Computed values

one-shot HSE06 on r2SCAN+rVV10 orbitals and geometries predicts that a free-standing (001) film of 6 cation layers cut from polar orthorhombic (Pca21) ZrO2 (polar axis c, 1×2 cell, with 2 × (OH⁻ added on the positive face and H⁺ added on the negative face), doped with 1 Be for Zr and 1 O vacancy per 53 Å² cell, dopants in the outermost cation layer at the polarization's positive face) (remark: the same calculation in r2SCAN+rVV10 missed its lab check; includes a lasting rearrangement of the host; includes a rearrangement of a face with the dopants in the middle) has a segregation energy from the film's middle (negative if favorable) of -0.363 eV per Be.